## gaseous AlCl3(NCMe), NCMe: acetonitrile
PBE0-D3(BJ) results
molecular dipole: 9.94 D
HOMO eigenvalue: -8.20 eV
theoretical energy difference between the LUMO and the HOMO: 6.69 eV
zero-point vibrational energy (ZPVE): 137.0 kJ/mol
molar entropy under standard conditions of pressure, 298 K: 415 J/(mol K)
harmonic wavenumber of the most intense infrared absorption: 568 cm⁻¹

## β-Ga2O3 (C2/m) with Nb on 4.17% of the Ga sites (1.6×10²¹ cm⁻³), periodic array of neutral dopants, site beside 6 O, at the undoped r2SCAN lattice, site symmetry m, no spin-orbit coupling
HSE06 on r2SCAN geometries results
remark: not checked against measurements; dopant states pin the Fermi level, so the carrier count is an estimate
E_F − E_C: 0.198 eV

## gaseous Ti(SiCl3)Cl3⁻, doublet, anion of: trichloro(trichlorosilyl)titanium
ωB97X-D3(BJ) results
lowest Hirshfeld atomic spin population of any monatomic Cl ligand on the central Ti: 0.00
maximum Hirshfeld atomic spin population among the single-atom Cl ligands at the Ti centre: 0.04

## amorphous SiO₂ with one added Bi atom, q = +1, midgap Fermi level, mean over the most stable site in each supercell
DD-PBE0 on r2SCAN geometries results
remark: not checked against measurements; a learned potential made the glass
solution energy with a gas-phase Bi atom as reference: -0.03 eV

## organosilicate glass (SiCOH) with two methyl groups to three Si (modelled as Si27C18O45H54), reaction Si-CH3 + HBr → Si-Br + CH4 of one molecule with one Si-CH3 bond, at one 1.85 Å bond picked for a low product, with the attacked Si bonded to 3 O and 1 C, and the leaving C to 3 H and 1 Si at angles of 111°, 111° and 111° to the bond
transition-state theory on r2SCAN+rVV10 results
remark: not checked against measurements; the glass is a bond-switching model; no tunnelling or back reaction
pre-exponential factor including the ZPE term at 900 °C (log10 of the value in s⁻¹): 12.4

## perovskite SrTiO₃ with 1 La and 1 Li both substituting for Sr per 4 formula units, stress-free monoclinic Cm phase, most stable ordering found, pseudocubic frame with a ≤ b ≤ c
PBEsol on r2SCAN+rVV10 geometries results
remark: not checked against measurements
mean Born dynamical charge of oxygen in the a direction: -3.06 e
bb component of the Born effective charge tensor averaged over O sites: -2.94 e
avg. O Born effective charge (BEC, cc component): -2.91 e

## amorphous In-Ga-Zn-O (In:Ga:Zn = 1:3:6), O atom (bonded to 1 In, 1 Ga and 2 Zn; 2.61 Å from the defect) at an O vacancy holding two H (charge 0; as two H on metals; the missing O was bonded to 1 In, 1 Ga and 1 Zn; nearest metals Ga at 2.2 Å, Zn at 2.2 Å, In at 2.3 Å, Zn at 3.3 Å and Zn at 3.5 Å)
DFT-r2SCAN results
remark: not checked against measurements; a learned potential made the glass; with the core hole its sign may differ
initial-state O 1s binding energy relative to the average for oxygen in the defect-free film: -0.15 eV
ΔE_B(O 1s, initial state) with respect to the same site in the defect-free cell: -0.15 eV

## single H atom inserted into amorphous WSi₂, in one cell, at the highest saddle of the easiest endless path, with nearby atoms Si 1.74, W 1.81, W 2.24 Å away
DFT-r2SCAN results
remark: a learned potential made the glass
imaginary vibrational frequency of H in the fixed host (lowest of three modes): 739 cm⁻¹
H vibrational frequency (host atoms fixed, middle of three modes): 974 cm⁻¹
vibrational frequency ν_max of H (highest of 3 modes, fixed host): 1508 cm⁻¹

## α-cristobalite SiO₂(101) slab with single (Q3) silanols at a coverage of 4.9 nm⁻², Al atom (in C6H19AlHfN3O2; bonded to 2 O, and to 2 O of the surface) of the adsorbed product of the step Al-O-H* + Hf(NMe2)4 → Al-O-Hf(NMe2)3* + HNMe2 (earlier: AlMe3 monomer binds at O-H and loses Me as CH4, then H2O replaces the grafted group's Me with OH, releasing CH4 (twice)), surface concentration Γ = 0.61 nm⁻²
PBEsol ΔSCF on r2SCAN+rVV10 geometries results
remark: not checked against measurements; the product may have lower forms
Al 2p3/2 CLS (ref. Al bonded to 3 C in TMAl gas): 0.50 eV

## perovskite SrTiO₃ with 1 Sr replaced by La and 1 O by N in a supercell of 8 formula units, minimum-energy configuration among those sampled, fully optimized, P1 symmetry, a ≤ b ≤ c in pseudocubic notation
PBEsol on r2SCAN+rVV10 geometries results
remark: not checked against measurements
mean Born dynamical charge of nitrogen in the a direction: -2.65 e
bb component of the Born effective charge tensor averaged over N sites: -2.64 e
avg. N Born effective charge (BEC, cc component): -7.05 e

## otherwise hydrogen-covered silicon (110) face, gain peak (mostly the Si-H stretch of SiH bonded to Si) in the infrared difference spectrum (after less before, reacting groups only, field normal to the surface, 20 cm-1 line width) of the step SiH3* → SiH* + H2(g) (at two bonded surface atoms (Si-SiH3 and Si-H)), 1.3 nm² supercell
r2SCAN+rVV10 results
remark: not checked against measurements; this method's intensities are noisy on Si and Ge, and weak ones by twofold or more; the product may have lower forms
IR intensity gained per cell (single-line equivalent at equal height): 4.8 km/mol

## homogeneous gas reaction in which MoBr₄ and Si₂H₆ swap ligands to yield MoHBr₃ and SiH₃SiH₂Br
ωB97X-D3(BJ) results
r_Mo–H (new bond in product 1): 1.65 Å
Mayer bond order of the new Mo-H bond in the first product: 0.97
q_Hirshfeld(Mo) in product 1: 0.47 e
length of the newly formed Si–Br bond in the second product: 2.23 Å
MBO(Si–Br) for the new bond in the second product: 1.11
q(Si) (Hirshfeld, reaction site, second product): 0.22 e

## HF-induced splitting of In(OH)F(H₂O)-NHIn(OH)₂(H₂O) (InN model cluster) at its In–N bond with H₃O⁺ as co-reactant under aqueous conditions, extra explicit H2O: 3, etchant: 1 mol/L, preassociated, pathway: metal binds incoming ligand first
r2SCAN-D4/SMD//B3LYP-D4 results
remark: this method missed its lab check; includes the metal's uptake of water; the metal may hold too few waters; forms with a further bridge, which can be much lower, were left out
free energy of the pre-reaction complex with respect to the isolated reactants at 25 °C: -103.6 kJ/mol
ΔG of TS1 for In-F bond formation at 25 °C with respect to the separate reactants: -97.4 kJ/mol
relative Gibbs energy ΔG of the intermediate (bond uncleaved, incoming non-water group bound to the metal, 25 °C, separated reactants as zero): -131.6 kJ/mol
Gibbs free energy of TS2 (In–N bond cleavage with H transfer) relative to the separated reactants at 25 °C: -52.2 kJ/mol
ΔG_PC relative to isolated reactants (T = 25 °C): -138.1 kJ/mol

## AlCo (space group Pm-3m), unsupported nanowire of diameter 0.46 nm with its axis along [110], made, 6-atom Al₃Co₃ repeat unit, axial transport at 300 K
r2SCAN on rescaled PBEsol geometries results
remark: not checked against measurements; partly reconstructed from the ideal cut
ballistic Landauer conductance: 1.20 G₀
ballistic electrical conductance divided by cross-section area: 0.551 ×10¹⁵ S/m²
ballistic conductance per unit area relative to bulk: 1.45
σ/σ_bulk (same constant τ): 2.26
majority-spin fraction of the ballistic conductance: 100 %

## fluorite CaF₂, migration of the H interstitial, path: the lowest for long-range travel, charge +1
DFT-r2SCAN results
remark: not checked against measurements
activation barrier for hopping: 0.51 eV
ΔV_m (> 0 if the migration barrier rises under compression): 0.4 Å3
lowest slope of migration energy vs. tensile biaxial strain in the (001) plane among hop orientations: -12 meV/%
biaxial strain sensitivity of the activation energy for migration, (001) plane, tension positive, signed maximum over orientations: 14 meV/%
minimum strain derivative of the migration barrier over orientations, uniaxial stress along [110] (tensile strain positive): -22 meV/%
highest change in migration barrier per unit tensile strain over all orientations, uniaxial stress along [110]: 16 meV/%

## LiNbO3-type TaLiO₃, Sn on the Li site
DD-RSH-CAM results
ε(+3/+1) − E_v: 4.93 eV
E_c − ε(+3/+1): 1.69 eV

## amorphous In-Ga-O with In:Ga = 3:1, Ga atom (with a share of the trapped electrons; neighbours O at 1.85, 1.89 and 1.90 Å; nearest metal In at 2.50 Å; 2.46 Å from the defect) at interstitial H (charge -1; as a hydroxyl; nearest metals Ga at 2.5 Å, Ga at 2.5 Å, In at 2.5 Å, In at 2.6 Å and In at 2.7 Å)
HSE06 ΔSCF on r2SCAN geometries results
remark: not checked against measurements; a learned potential made the glass; metals trap two of the electrons, and in HSE06 such forms are almost never as stable as charge +1; without the cell's charged background, about 0.2 eV higher per unit of positive charge
Ga 2p core-level binding energy shift relative to the Ga average in the defect-free film: -0.16 eV

## reaction 5/2 RuSi(s) + Ru(CO)5(g) → 5/2 SiO2(s) + 7/2 Ru(s) + 5 C(s)
optB88-vdW//rev-vdW-DF2 results
remark: this method missed its lab check, putting depositions too far uphill
ZPE-uncorrected reaction energy (electronic energies only): -12.93 eV
ΔG_rxn (200 °C, each gas at 1 bar): -10.88 eV
ΔG_rxn (300 °C, each gas at 1 bar): -10.49 eV
ΔG_rxn (400 °C, each gas at 1 bar): -10.10 eV

## half-Heusler MgCuSb (space group F-43m), r2SCAN structure
r2SCAN+SOC results
Sharvin conductance per unit area through the (001) plane: 0.110 ×10¹⁵ S/m²
Sharvin conductance per unit area through the (110) plane: 0.117 ×10¹⁵ S/m²
Sharvin conductance per unit area through the (111) plane: 0.120 ×10¹⁵ S/m²

## amorphous InGaZnO₄ quenched at 270 K/ps, Zn atom (bonded to 5 O at 1.94 to 2.37 Å), undefected host, quenched structure no. 4
DFT-r2SCAN results
remark: such values missed their lab check; a learned potential made the glass
⁶⁷Zn quadrupolar coupling constant C_Q: 34.1 MHz
quadrupolar asymmetry parameter η_Q: 0.17

## the reaction SiCH3* + H* → CH4* + Si* on Ru(0001)
r2SCAN+rVV10//rev-vdW-DF2 results
remark: the same calculation in rev-vdW-DF2 missed its lab check; only an estimate, as no saddle converged
E_TS − E_IS, with the reactants adsorbed separately as the initial state: 2.36 eV

## Mo (space group Im-3m), vanadium on the molybdenum sublattice at the γ_us configuration for (110) slip by 1/2[1-11]
RPBE on r2SCAN geometries results
remark: not checked against measurements
ΔE_seg (site adjacent to the fault plane, nearest position, negative = segregation favored): 0.071 eV
minimum segregation energy among sites near the fault, negative if attractive: 0.015 eV

## isolated neutral Sc–Kr diatomic system, lowest state found, referenced to the free atoms
scalar-relativistic MP2 results
remark: not checked against measurements
E_int at R = 1.5 Å: 22.06 eV
E_int at R = 1.6 Å: 15.69 eV
E_int at R = 1.8 Å: 7.839 eV
E_int at R = 2 Å: 3.908 eV
E_int at R = 2.2 Å: 1.978 eV
E_int at R = 2.4 Å: 1.054 eV

## β-Si3N4(0001) with 6.0 NH2 and 6.0 NH per nm², Hf atom (in C3H9HfO3; bonded to 3 O, and to 4 N of the surface) of the adsorbed product of the step N-H* + Hf(OMe)4 → N-Hf(OMe)3* + MeOH, coverage 0.67 per nm²
r2SCAN on r2SCAN+rVV10 geometries results
remark: the product may have lower forms
initial-state Bader charge of Hf (no core hole): 2.57 e
net Bader charge of the core-ionized hafnium atom, core-hole charge included: 2.65 e
core-hole-induced increase in the adsorbate's Bader electron count (overestimates CT): 0.46